Simulation summary

Crystal	Symmetry	System	Theory	Remark	Result
CaTiF6	-	(001) film, about 8 Å thick, with H for the outermost F	HSE12s	-	ionization energy 8.1 eV
Hf2TaGe2	P4/mbm, no. 127	(101) face, 9.8 Å thick film	SevenNet-0 (machine-learned potential)	-	specific surface energy 2.0 J/m2
Au4Cu	I4/m, no. 87	(100) face, 12.8 Å thick film	TM	-	DOS within ~0.2 eV of E_F 0.276 states/eV per atom
thortveitite-type In2Ge2O7	-	W substitutional on In, 1 out of 6	r2SCAN+rVV10	doubtful: differences from other cells or methods may come from unequal k-meshes, smearings or other settings	largest local spin magnetic moment μ_spin 1.523 μ_B
CdSn2S3	Imm2, no. 44	neutral vacant S site (4-fold site), 30-atom supercell, elemental reference states	LDA	doubtful: it includes the strain energy of another functional's geometry	defect formation enthalpy ΔH_f 2.3 eV
CaAg2Se2	P-3m1, no. 164	(11-20) face, 8.6 Å thick film	r2SCAN+D4	-	electron affinity χ 3.6 eV
Cd8S6TeSe	Pm, no. 6	-	PET-MAD-S 1.6 (machine-learned potential)	-	K_0 55 GPa
RuRh5Ni2	I4/mmm	Ag substituting for Ru, 1 in 4	r2SCAN+rVV10	-	DOS within ~0.4 eV of E_F 1.006 states/eV per atom; degree of spin polarisation around E_F -15.53 %; net μ_spin per cell 21.38 μ_B; largest local spin magnetic moment μ_spin 1.333 μ_B
MnGeS4	C2/m, no. 12	nanosheet, thickness of 2 layers	LDA	-	electron work function 6.4 eV
MgIn8	I4/mmm, no. 139	-	PET-OMAD-S (machine-learned potential)	doubtful: it relaxed to a cell whose proportions differ from the given one's by over 8%	K_0 42 GPa
MgBeC2N4	C222, no. 21	-	GGA-PBEsol	-	density ρ 2.035 g/cm3; mean NN distance 1.398 Å; average distance between Be and its 4 nearest neighbours 1.732 Å; average distance between Mg and its 4 nearest neighbours 2.070 Å
Y2Rh5P2	P4/mmm, no. 123	neutral vacant Rh site (14-fold site), 36-atom supercell, elemental reference states	GGA-PBEsol	-	defect formation enthalpy ΔH_f 1.5 eV
W2B	I4/mcm, no. 140	Ga substitutional on W, 1 out of 16	GGA-PBEsol	-	DOS within ~0.4 eV of E_F 0.489 states/eV per atom
Ti4AlGeN2	P-6m2	(11-20) surface, 4.5 Å film	HSE	-	theoretical band-gap energy 0.0 eV
VSe2	R3m, no. 160	nanosheet, thickness of 3 layers	r2SCAN+D3(BJ)	-	cleavage energy 0.5 J/m2
Ca2Al2O5	Ima2	Sb substituting for Ca, 1 in 8	WC	doubtful: it includes the strain energy of another functional's geometry	substitution energy E_sub 6.7 eV
beta-NbPt3	-	Mn substitutional on Pt (site 1 of 4), doped with 8.33% manganese	PBEsol+DMFT	-	largest paramagnetic-state d-shell local moment at long times 3.463 μ_B; instantaneous d-shell moment (maximum over sites) 3.627 μ_B
SrZn2P2	P-3m1, no. 164	(11-20) face, 6.1 Å thick film	r²SCAN	-	specific surface energy 0.8 J/m2
Sc3FeGa3Sn2	P-62m, no. 189	neutral Ga-on-Sc antisite defect, 27-atom supercell	r2SCAN+rVV10	-	DOS within ~0.4 eV of E_F 0.327 states/eV per atom
YZn4Ga2	Cmmm	(110) surface, 3.9 Å film	MGGAC	-	DOS within ~0.2 eV of E_F 0.595 states/eV per atom
CsCdZn3As3	Pmm2, no. 25	-	PBE0	-	theoretical largest energy gap near the Fermi level 1.270 eV; theoretical highest occupied to lowest unoccupied eigenvalue gap 1.270 eV
TeAsI	C2/m	Se substituting for As, 1 in 12	HSE06+D3(BJ)	doubtful	substitution energy E_sub 1.1 eV
TiMnRhGe	F-43m, no. 216	(110) face, 6.3 Å thick film	GGA-PBEsol	-	mean NN distance 2.503 Å; film thickness (nucleus to nucleus) 4.439 Å; shortest interatomic distance 2.463 Å
SrZnO2	Pnma, no. 62	(010) face, 6.6 Å thick film	r²SCAN	-	electron affinity χ 2.9 eV